Simulation summary

Y₆Ru₅Ag, (001)-oriented film, ~7 Å thick ({110} of the parent cubic lattice), outermost Ru replaced by Rh; DFT-HSE06 (remark: doubtful); electronic DOS in a window of about ±0.2 eV centered on the Fermi energy: 0.504 states/eV per atom
rhombohedral Pb₂CdSnSe₄ (R-3m, #166), neutral interstitial Cu, 32-atom simulation cell, with respect to the elemental phases; DFT (LDA) (remark: doubtful: it includes the strain energy of another functional's geometry); formation energy: 0.6 eV
monoclinic Pb₅SnS₆ (C2/m, #12), (010) facet, film thickness 18.7 Å; DFT-r2SCAN; electron affinity (EA): 3.9 eV
Li3NbO4 (I-43m), Al substituting for Nb, 1 in 4; DFT-HSE06; energy of substitution: 5.3 eV
orthorhombic chromium monoboride, (100) facet, film thickness 7.2 Å; DFT-PBEsol (remark: doubtful: the cells may be in different spin or electronic states, so their differences needn't come from the stated change); electronic DOS in a window of about ±0.2 eV centered on the Fermi energy: 0.782 states/eV per atom
Cd5ZnTe6 (R3), Sb substituting for Te (site 3 of 4), 1 in 12; PBEsol+D3(BJ) (remark: doubtful: it includes the strain energy of another functional's geometry); energy of substitution: 1.5 eV
monoclinic TiMo₃STe₇ (Pm, #6); DFT (LDA); electronic DOS in a window of about ±0.4 eV centered on the Fermi energy: 0.487 states/eV per atom
CsKMg2Sb2 (P4mm), neutral Cs vacancy, 24-atom cell, from the pure elements; PET-MAD-S 1.6 (machine-learned potential); formation energy: 1.8 eV
Au5Al, (10-10) film, about 13 Å thick ({11-20} on the underlying hexagonal axes); TM; electronic DOS in a window of about ±0.2 eV centered on the Fermi energy: 0.332 states/eV per atom
CsCl-type RhIn (Pm-3m, #221), Al replacing In, 1 out of 16; DFT-PBEsol; electronic DOS in a window of about ±0.4 eV centered on the Fermi energy: 0.506 states/eV per atom
cubic plutonium telluride (Fm-3m, #225), (110) facet, film thickness 10.9 Å; DFT (LDA); calculated energy band gap: 0.0 eV
orthorhombic Mg₂TiSiN₄ (Pmn2₁, #31), O replacing N (site 1 of 3), 1 out of 16; HLE17; calculated maximum gap around the Fermi energy: 2.026 eV; calculated energy gap between occupied and unoccupied states: 0.863 eV
tetragonal Zr₈Sn (I4/mmm, #139), (110) facet, film thickness 20.4 Å; DFT-r2SCAN; mean NN distance: 3.110 Å; separation of the film's two opposite outermost atomic planes: 18.16 Å; shortest interatomic contact: 3.043 Å
orthorhombic Sn₅Ge₃O₈ (Pmm2, #25), freestanding sheet, 1L; rev-vdW-DF2; cleaving energy: 0.4 J/m^2
CrB-type zirconium monosilicide, (100) facet, film thickness 9.3 Å; BLYP (remark: doubtful: it includes the strain energy of another functional's geometry); surface formation energy: 1.8 J/m^2
tetragonal VCo₆Ge (P4/mmm, #123), neutral vanadium vacancy, 32-atom simulation cell; PBEsol+DMFT; largest long-lived d-shell local moment in the paramagnetic state: 0.776 μB; largest instantaneous d-shell magnetic moment: 1.897 μB
NbW₈, (100)-oriented film, ≈10-Å-thick layer; DFT-HSE06; calculated energy band gap: 0.0 eV
Tl6AsPO8 (P3); DFT-PBEsol; formation energy: -1.3 eV/atom
tetragonal TiPd₂Zn (I4/mmm, #139); optPBE-vdW (remark: doubtful: the average over energy may be far from the value at the Fermi level itself, and can even change the other way); electronic DOS in a window of about ±0.4 eV centered on the Fermi energy: 0.788 states/eV per atom
ZrRhAl2 (P4/mmm), Sn substituting for Al, 1 in 16; DFT-PBEsol; electronic DOS in a window of about ±0.4 eV centered on the Fermi energy: 0.552 states/eV per atom
Ta2Nb2TiC5 (R3m), neutral Ta-on-Nb antisite (site 1 of 2), 40-atom cell, from the pure elements; DFT-r2SCAN; formation energy: -0.1 eV
orthorhombic W₃SiO₈ (C222, #21); rev-vdW-DF2; calculated energy band gap: 0.0 eV
orthorhombic CsKAgSb (Ama2, #40), (110) facet, film thickness 10.2 Å; HISS (remark: doubtful: it includes the strain energy of another functional's geometry); surface formation energy: 0.4 J/m^2
1T-platinum(IV) selenide (P-3m1, #164), Te replacing Pt, 1 out of 9; r²SCAN+D3(BJ); electronic DOS in a window of about ±0.4 eV centered on the Fermi energy: 0.206 states/eV per atom